First-principles data

rev-vdW-DF2 predicts that MoH2Cp adsorbed on Mo/Si-terminated tetragonal MoSi2(110) has a longest Mo–H bond in the adsorbed species of 1.89 angstrom.